gas-phase dissociative electron attachment e⁻ + MgCp(CF3) → MgCp + CF3⁻ by PBE0-D3(BJ)//ωB97X-D3(BJ) (remark: not checked against measurements) -> thermochemical reaction threshold ΔE(0 K) 1.25 eV
gas-phase ion-pair formation e⁻ + Zr(SiMe3)(OMe)3 → Zr(SiMe3)(OMe)2⁺ (rearranged) + OCH3⁻ + e⁻ by r2SCAN-D4//ωB97X-D3(BJ) (remark: not checked against measurements) -> thermochemical reaction threshold ΔE(0 K) 8.85 eV